Simulation summary

formula & space group & functional & result \\
\hline
YTiSbO$_{6}$ & #163 & r2SCAN & density-of-states mass of conduction electrons 3.3 m_e; conduction-band effective DOS at room temperature 1.5e+20 per cm³; energy offset of the second conduction band from the first 0.00 eV; hole eff. mass 4.7 m_e; m*$_{DOS}$,h 14 m_e; N$_{V}$ (300 K) 1.4e+21 per cm³ \\
Cs$_{3}$Hg$_{2}$NiF$_{9}$ & #164 & r²SCAN+U & average volume per atom 17.4 A^3/atom \\
C$_{16}$H$_{24}$Br$_{2}$N$_{4}$O$_{2}$S$_{2}$ & #2 & r²SCAN+rVV10 & shortest H–Br distance 2.27 Å \\
C$_{12}$H$_{12}$Cl$_{4}$N$_{2}$Pd & #2 & r²SCAN+rVV10 shifted to the HSE06 gap & refractive index n at 22° from [100] (λ = 589 nm) 1.79; index of refraction at 589 nm for light polarized 36° from the c-axis 2.18; 589 nm refractive index along an indicatrix axis inclined at 35° to b 2.51 \\